| Formula | Symmetry | Case | Method | Remark | Result |
|---|---|---|---|---|---|
| amorphous SiO2 with 4.1×10¹⁴ OH/cm² | - | HfCl4 adsorbed on a full inhibitor layer of pivalic acid (bound by tBuCOOH + OH* → C5H9O2* + H2O; 2.8 per nm²), less one molecule per cell,, supercell area of 1.45 nm² | transition-state theory on ωB97M-V//r2SCAN+rVV10 | not checked against measurements; one patch of a glass that a learned potential made; the slab has a lower form; with estimated vibrations | Arrhenius activation energy of molecular desorption (250 °C) 1.29 eV; log10 of the rate constant of molecular desorption in s⁻¹ (150 °C) 2.2; log10 of the rate constant of molecular desorption in s⁻¹ (250 °C) 5.1; log10 of the rate constant of molecular desorption in s⁻¹ (350 °C) 7.1 |
| octafluorocyclobutane adsorbed on bare α-Al2O3(0001) | - | coverage 0.73 per nm², intact | rev-vdW-DF2//r2SCAN+rVV10 | not checked against measurements | adsorption energy (negative if bound) -0.47 eV |
| bare C54-TiSi2(001) | - | Cl atom (in Cl3Si; bonded to Si, and to Ti of the surface; one of 2 alike) of reacted SiCl4 (split into Cl3Si (on Si and Ti) and Cl (on Ti)), coverage 0.64 per nm² | PBEsol ΔSCF on r2SCAN+rVV10 geometries | not checked against measurements; the thin slab distorts; the surface is metastable, as it has a lower form; other products may be lower | core-level Cl 2p3/2 binding-energy shift (relative to Cl bonded to Si in gaseous SiCl4, after adding the adsorbate-free surface's work function) -2.76 eV |
| rock-salt TiC Σ3 (11-1)/(-1-15)[1-10] asymmetric tilt grain boundary | - | - | PBEsol | not checked against measurements | work of separation 4.53 J/m² |
| gas-phase reaction Hf(tBu)(NMe2)3 → Hf(NMe2)3 + tBu | - | - | r2SCAN-D4//PBE0-D3(BJ) | not checked against measurements | bond dissociation enthalpy at 298 K 248.2 kJ/mol |
| surface step Al(Me-amd)Cl2* → AlCl2* + Me-amd* on the Al/Rh-terminated RhAl(110) surface | - | Me-amd: N,N'-dimethylacetamidinate | rev-vdW-DF2 | this method puts whole depositions too far uphill | reaction energy (each species adsorbed separately) 0.20 eV |
| AlB2-type lutetium diboride | P6/mmm | - | RPBE + Boltzmann transport with electron-phonon scattering | the same calculation in r2SCAN missed its lab check on Hall coefficients for a constant mean free path | ordinary weak-field Hall coefficient at 295 K (negative if electron-like) (field along a) 0.488 ×10⁻¹⁰ m³/C; ordinary weak-field Hall coefficient at 295 K (negative if electron-like) (field along c) -0.421 ×10⁻¹⁰ m³/C; ordinary weak-field Hall coefficient at 295 K (negative if electron-like) (averaged over directions) 0.185 ×10⁻¹⁰ m³/C; phonon-limited Hall mobility at 295 K (from the means over directions) 1.8 cm²/(V s) |
| monoclinic hafnium(IV) oxide | - | Sn at the Hf position, total spin moment of 1 μB in the +1 charge state and 0 μB in the 0 charge state | HISS | from an extrapolated curve; such values missed their lab check | relaxation energy (charge +1, from the geometry of charge 0) 1.29 eV; Huang Rhys factor (charge +1, from the geometry of charge 0) 40 |
| a-MoO3 surface (4.1 OH nm⁻²) representing the native oxide of molybdenum | - | reaction O-H* + Hf(NMe2)4 → O-Hf(NMe2)3* + HNMe2 (Hf(NMe2)4 = tetrakis(dimethylamido)hafnium) at a full inhibitor layer of ethanol (bound by EtOH + OH* → C2H5O* + H2O; 3.4 per nm²), less one molecule per cell,, supercell area of 1.46 nm² | optB88-vdW//r2SCAN+rVV10 | not checked against measurements; a structure isn't fully relaxed; from a constrained structure, not a true saddle; may be too low, as electrons probably enter the slab's coarsely sampled conduction band; one patch of a glass that a learned potential made; the true top may be higher | transition-state energy (relative to the separated reactants) -2.22 eV; activation barrier (from the adsorbed state) 0.10 eV |
| Mn at the Ir/SiO2 coincidence phase boundary, (111) plane of Ir against the O-terminated (0001) plane of α-quartz SiO2 | - | solute on an Ir site, 0.7 Å from the interface, 0.83 nm²/solute, 13:4 matched surface cells, rotated 13.9°, SiO2 strained by -0.4%/-0.4% | r²SCAN | not checked against measurements; an idealized interface, with no sites tried inside the SiO2; the partner has distorted; a lower, rearranged form isn't counted | segregation energy from a substitutional site in bulk Ir (negative if bound) -1.36 eV |
| the reaction MoH2Cp2* + H* → MoHCp2* + H2* on Si-terminated hexagonal MoSi2(10-11) | - | - | rev-vdW-DF2 | this method missed its lab check | activation barrier from the separately adsorbed reactants 0.82 eV |
| hcp elemental ruthenium | - | diffusion of Ru-site Pd via Ru vacancies, path: the lowest for long-range travel | r²SCAN | - | migration barrier 2.43 eV |
| S substituting for Co at the coincidence interface of Si-terminated CoSi2(111) with Si-terminated 3C-SiC(111) | - | solute on an Co site, 1.9 Å from the interface, 1.10 nm²/solute, 9:13 matched surface cells, rotated 13.9°, SiC strained by 1.5%/1.5% | r²SCAN | not checked against measurements; an idealized interface, with no sites tried inside the SiC | segregation energy from a substitutional site in bulk CoSi2 (negative if bound) -0.52 eV |
| Ruddlesden-Popper Sr2HfO4 | - | (001) film at +2% biaxial strain, space group P42/ncm, the ideal Ruddlesden-Popper cell's axes a ≤ b | LDA | the same calculation in r2SCAN+rVV10 missed its lab check; r2SCAN+rVV10 missed a lab check of how strain shifts anatase's soft mode | soft-mode frequency along a 168 cm-1; soft-mode frequency along b 168 cm-1; soft-mode frequency along c 159 cm-1; soft-mode share of the ionic permittivity along a 0.33; soft-mode share of the ionic permittivity along b 0.33; soft-mode share of the ionic permittivity along c 0.25 |
| gaseous GeF2Cl⁻ | - | singlet, anion of: chlorodifluorogermyl radical | ωB97X-D3(BJ) | - | harmonic wavenumber (mode 1 of 6 in ascending order) 160 cm-1; harmonic wavenumber (mode 2 of 6 in ascending order) 186 cm-1; harmonic wavenumber (mode 3 of 6 in ascending order) 252 cm-1; harmonic wavenumber (mode 4 of 6 in ascending order) 300 cm-1; harmonic wavenumber (mode 5 of 6 in ascending order) 555 cm-1; harmonic wavenumber (mode 6 of 6 in ascending order) 588 cm-1 |
| wurtzite aluminium nitride | - | C-vacancy pair (C_N–Vac_N), minimum-energy configuration at every charge state | DD-r2SCAN | not checked against measurements | lowest principal value of the elastic dipole (positive if it expands the crystal) (charge +1, Fermi level at the valence band top) 6.9 eV; middle principal value of the elastic dipole (positive if it expands the crystal) (charge +1, Fermi level at the valence band top) 7.2 eV; highest principal value of the elastic dipole (positive if it expands the crystal) (charge +1, Fermi level at the valence band top) 11.1 eV |